First-principles data

Within r2SCAN+rVV10, the reaction NH3(g) + Cl* → NH2* + HCl(g) (exchange with a surface group; the molecule's H atom bonds to the surface group's Cl atom, and the rest of the molecule stays on the surface) at a surface Al atom on AlN(101̄0), otherwise clean (hydrogen attached to an adjacent nitrogen atom, in-plane cell area 1.23 nm²) (remark: charges from the smooth valence density) is found to have a Bader charge QB (reacting Al, TS) of 2.38 e, a Bader charge QB (reacting Cl, TS) of -0.49 e, a Bader charge QB (reacting N, TS) of -1.53 e and a Bader charge QB (reacting H, TS) of 0.39 e.